Simulation summary

Task: estimate the HSE12s result for ordered KAl0.5Ga0.5Se2 (P1) (remark: doubtful: it includes the strain energy of another functional's geometry).
Answer: energy relative to the C2 ordering with 100% unlike pairs -0.485 meV/atom

Task: estimate the r2SCANh result for AgAlSiTe2Se2 (C2) (C2 order with 33% unlike pairs) (remark: doubtful: it includes the strain energy of another functional's geometry).
Answer: energy relative to the C2 ordering with 100% unlike pairs 25.77 meV/atom